First-principles data

compound; symmetry; functional; remark; result; observed
BaPdBi2O6; R3; SevenNet-l3i5 (machine-learned potential); -; "second-order elastic constant C44 23.15 GPa; VRH Poisson's ratio 0.331; polycrystalline longitudinal sound velocity 3.641 km s⁻¹; shear sound speed (polycrystalline) 1.832 km s⁻¹; elastic-constant Debye temperature TD 237.6 K"; -
MgHg2Zn5Se8; P3m1, trigonal; PET-OMAD-S+D3(BJ) (machine-learned potential); -; "second-order elastic constant C44 17.85 GPa; VRH Poisson's ratio 0.349; polycrystalline longitudinal sound velocity 3.799 km s⁻¹; shear sound speed (polycrystalline) 1.832 km s⁻¹; elastic-constant Debye temperature TD 213.9 K"; -
InBiTe2; R3m, rhombohedral; PET-MAD-S 1.6 (machine-learned potential); -; "second-order elastic constant C44 18.70 GPa; VRH Poisson's ratio 0.291; polycrystalline longitudinal sound velocity 2.679 km s⁻¹; shear sound speed (polycrystalline) 1.454 km s⁻¹; elastic-constant Debye temperature TD 147.9 K"; -
LiCa4Ga3N6; Im-3m, cubic; DFT-HSE06; -; "second-order elastic constant C44 31.30 GPa; VRH Poisson's ratio 0.276; polycrystalline longitudinal sound velocity 5.782 km s⁻¹; shear sound speed (polycrystalline) 3.218 km s⁻¹; elastic-constant Debye temperature TD 422.3 K"; -
Mg2Hf2Ti; I4/mmm, tetragonal; MACE-MPA-0 (machine-learned potential); -; "second-order elastic constant C44 54.13 GPa; VRH Poisson's ratio 0.287; polycrystalline longitudinal sound velocity 3.938 km s⁻¹; shear sound speed (polycrystalline) 2.154 km s⁻¹; elastic-constant Debye temperature TD 258.6 K"; -
La2Sc2Ge2N; I4/mmm; PET-MAD-S 1.6 (machine-learned potential); -; "second-order elastic constant C44 30.46 GPa; VRH Poisson's ratio 0.229; polycrystalline longitudinal sound velocity 4.577 km s⁻¹; shear sound speed (polycrystalline) 2.714 km s⁻¹; elastic-constant Debye temperature TD 319.1 K"; -
CaY2InO; P4/mmm, tetragonal; SevenNet-0 (machine-learned potential); -; "second-order elastic constant C44 30.93 GPa; VRH Poisson's ratio 0.296; polycrystalline longitudinal sound velocity 4.667 km s⁻¹; shear sound speed (polycrystalline) 2.511 km s⁻¹; elastic-constant Debye temperature TD 298.1 K"; -
Ta2Cu; I4/mcm; PET-OMat-S (machine-learned potential); -; "second-order elastic constant C44 74.20 GPa; VRH Poisson's ratio 0.328; polycrystalline longitudinal sound velocity 4.514 km s⁻¹; shear sound speed (polycrystalline) 2.284 km s⁻¹; elastic-constant Debye temperature TD 301.8 K"; -
BaAuCuZn; R3m; SevenNet-l3i5 (machine-learned potential); -; "second-order elastic constant C44 7.81 GPa; VRH Poisson's ratio 0.364; polycrystalline longitudinal sound velocity 2.954 km s⁻¹; shear sound speed (polycrystalline) 1.364 km s⁻¹; elastic-constant Debye temperature TD 156.5 K"; -
CoNi2Cu; P4/mmm, tetragonal; SevenNet-0 (machine-learned potential); -; "second-order elastic constant C44 76.46 GPa; VRH Poisson's ratio 0.363; polycrystalline longitudinal sound velocity 5.357 km s⁻¹; shear sound speed (polycrystalline) 2.483 km s⁻¹; elastic-constant Debye temperature TD 371.2 K"; -
SrPt3Si2; P6/mmm; DFT-PBEsol; -; "second-order elastic constant C44 64.06 GPa; VRH Poisson's ratio 0.342; polycrystalline longitudinal sound velocity 4.407 km s⁻¹; shear sound speed (polycrystalline) 2.158 km s⁻¹; elastic-constant Debye temperature TD 278.2 K"; -
Zr2V3Cr; R-3m; MACE-MPA-0 (machine-learned potential); doubtful: it relaxed to a cell whose proportions differ from the given one's by over 8%; "second-order elastic constant C44 36.74 GPa; VRH Poisson's ratio 0.385; polycrystalline longitudinal sound velocity 5.227 km s⁻¹; shear sound speed (polycrystalline) 2.260 km s⁻¹; elastic-constant Debye temperature TD 299.9 K"; -
rutile GeO2; -; PET-OMAD-S (machine-learned potential); -; "second-order elastic constant C44 145.6 GPa; VRH Poisson's ratio 0.262; polycrystalline longitudinal sound velocity 8.061 km s⁻¹; shear sound speed (polycrystalline) 4.577 km s⁻¹; elastic-constant Debye temperature TD 717.5 K"; C44 = 161.5 GPa (rutile structure, 298 K), Poisson's ratio = 0.26 (tetragonal, isotropic average), longitudinal speed of sound = 8.56 km/s (rutile, 298 K), transverse speed of sound = 4.9 km/s (rutile, 298 K), Debye temperature = 870 K (tetragonal)
Mg2CdZnTe4; P3m1; PET-OMat-S (machine-learned potential); -; "second-order elastic constant C44 11.70 GPa; VRH Poisson's ratio 0.328; polycrystalline longitudinal sound velocity 3.463 km s⁻¹; shear sound speed (polycrystalline) 1.752 km s⁻¹; elastic-constant Debye temperature TD 180.9 K"; -
W3B2; P4/mbm; PET-OMat-S (machine-learned potential); -; "second-order elastic constant C44 198.3 GPa; VRH Poisson's ratio 0.282; polycrystalline longitudinal sound velocity 5.740 km s⁻¹; shear sound speed (polycrystalline) 3.163 km s⁻¹; elastic-constant Debye temperature TD 463.0 K"; -
scheelite-type BaWO4; I41/a; PET-OMAD-S (machine-learned potential); -; "second-order elastic constant C44 26.13 GPa; VRH Poisson's ratio 0.321; polycrystalline longitudinal sound velocity 3.795 km s⁻¹; shear sound speed (polycrystalline) 1.950 km s⁻¹; elastic-constant Debye temperature TD 255.2 K"; -
ScPd2Au; P4/mmm; PET-OMat-S (machine-learned potential); -; "second-order elastic constant C44 75.31 GPa; VRH Poisson's ratio 0.306; polycrystalline longitudinal sound velocity 4.399 km s⁻¹; shear sound speed (polycrystalline) 2.327 km s⁻¹; elastic-constant Debye temperature TD 303.5 K"; -
Al4PBiSb2; R3m; PET-MAD-S 1.6 (machine-learned potential); -; "second-order elastic constant C44 28.38 GPa; VRH Poisson's ratio 0.264; polycrystalline longitudinal sound velocity 4.642 km s⁻¹; shear sound speed (polycrystalline) 2.628 km s⁻¹; elastic-constant Debye temperature TD 287.3 K"; -
Ni3Co4Ge2; P-3m1, trigonal; PET-OMat-S (machine-learned potential); -; "second-order elastic constant C44 44.44 GPa; VRH Poisson's ratio 0.389; polycrystalline longitudinal sound velocity 5.174 km s⁻¹; shear sound speed (polycrystalline) 2.204 km s⁻¹; elastic-constant Debye temperature TD 329.8 K"; -
HfZr3Sn2N2; P3m1, trigonal; MACE-MPA-0 (machine-learned potential); -; "second-order elastic constant C44 88.15 GPa; VRH Poisson's ratio 0.300; polycrystalline longitudinal sound velocity 5.535 km s⁻¹; shear sound speed (polycrystalline) 2.957 km s⁻¹; elastic-constant Debye temperature TD 380.6 K"; -
InGa2AlSb4; P-42m, tetragonal; PET-MAD-S 1.6 (machine-learned potential); -; "second-order elastic constant C44 32.11 GPa; VRH Poisson's ratio 0.275; Vickers hardness predicted by an empirical model 3.725 GPa; polycrystalline longitudinal sound velocity 3.900 km s⁻¹; shear sound speed (polycrystalline) 2.174 km s⁻¹; elastic-constant Debye temperature TD 230.5 K"; -
Y3Zn2Si; P4/mmm; SevenNet-0 (machine-learned potential); -; "second-order elastic constant C44 25.98 GPa; VRH Poisson's ratio 0.365; polycrystalline longitudinal sound velocity 4.314 km s⁻¹; shear sound speed (polycrystalline) 1.991 km s⁻¹; elastic-constant Debye temperature TD 236.6 K"; -
Zn4SeTe3; R3m, rhombohedral; PET-OMat-S (machine-learned potential); -; "second-order elastic constant C44 18.27 GPa; VRH Poisson's ratio 0.294; polycrystalline longitudinal sound velocity 3.690 km s⁻¹; shear sound speed (polycrystalline) 1.993 km s⁻¹; elastic-constant Debye temperature TD 217.9 K"; -
InGa4P2Bi3; I-4m2, tetragonal; MACE-MPA-0 (machine-learned potential); -; "second-order elastic constant C44 27.73 GPa; VRH Poisson's ratio 0.333; polycrystalline longitudinal sound velocity 3.491 km s⁻¹; shear sound speed (polycrystalline) 1.745 km s⁻¹; elastic-constant Debye temperature TD 190.1 K"; -